Calculated properties

VW$_{2}$Si$_{6}$ (space group Immm) by DFT (r2SCAN) (remark: doubtful: it includes the strain energy of another functional's geometry) -> ΔH$_{f}$ -0.34 eV/atom
FeCo8Se3S5 (space group I4mm) by DFT-PBEsol -> ΔH$_{f}$ -0.47 eV/atom